DFT results

When the cleavage of CH<sub>2</sub>CH* into C<sub>2</sub>H<sub>2</sub>* and H* on the Al/Cu-terminated (101) surface of θ-phase CuAl<sub>2</sub> is calculated with rev-vdW-DF2, the C-H distance in the transition state (breaking bond) is 1.59 Å, the magnitude of the transition state's imaginary frequency (rigid slab) is 1120 cm-1, the net Bader charge on the adsorbate in the transition state is -1.51 e and the zero-point correction to the forward barrier is -0.19 eV.

We ran rev-vdW-DF2 on *Ni(CH<sub>2</sub>CHCH<sub>2</sub>)<sub>2</sub> → *Ni(CH<sub>2</sub>CHCH<sub>2</sub>)(CH<sub>2</sub>CHCH) + *H on NiAl(100) (Al-terminated) and found that its C-H distance in the transition state (breaking bond) is 1.62 Å, its magnitude of the transition state's imaginary frequency (rigid slab) is 883 cm-1, its net Bader charge on the adsorbate in the transition state is -3.51 e and its zero-point correction to the forward barrier is -0.16 eV.

When CH<sub>3</sub>O(a) → HCHO(a) + H(a) on the Rh(100) facet is calculated with rev-vdW-DF2, the C-H distance in the transition state (breaking bond) is 1.60 Å, the magnitude of the transition state's imaginary frequency (rigid slab) is 716 cm-1, the net Bader charge on the adsorbate in the transition state is -0.41 e and the zero-point correction to the forward barrier is -0.16 eV.

When the reaction IrCp(CO)2* → Ir(cyclo[CCHCHCHCH])(CO)2* + H* on Ir(100) is calculated with rev-vdW-DF2 (remark: it probably has a faster way to split), the C-H distance in the transition state (breaking bond) is 1.37 Å, the magnitude of the transition state's imaginary frequency (rigid slab) is 432 cm-1, the net Bader charge on the adsorbate in the transition state is -0.20 e and the zero-point correction to the forward barrier is -0.12 eV.

When CH<sub>3</sub>CH<sub>2</sub>CHC(a) → CH<sub>3</sub>CHCHC(a) + H(a) on the Pt(111) facet is calculated with rev-vdW-DF2, the C-H distance in the transition state (breaking bond) is 1.67 Å, the magnitude of the transition state's imaginary frequency (rigid slab) is 591 cm-1, the net Bader charge on the adsorbate in the transition state is 0.03 e and the zero-point correction to the forward barrier is -0.18 eV.

When Co(CH<sub>2</sub>CHCH<sub>2</sub>)(CO)<sub>3</sub>* → Co(CH<sub>2</sub>CHCH)(CO)<sub>3</sub>* + H* on Cl-precovered, Si-terminated CoSi<sub>2</sub>(111) (8.1 Cl/nm²) (surface cell area 1.49 nm²) is calculated with rev-vdW-DF2 (remark: the barrier may be too high, as the path starts above the reactants' lowest state; the layer rearranges into a higher form than its reference, and a lower one may exist), the C-H distance in the transition state (breaking bond) is 1.50 Å, the magnitude of the transition state's imaginary frequency (rigid slab) is 601 cm-1, the net Bader charge on the adsorbate in the transition state is -0.52 e and the zero-point correction to the forward barrier is -0.18 eV.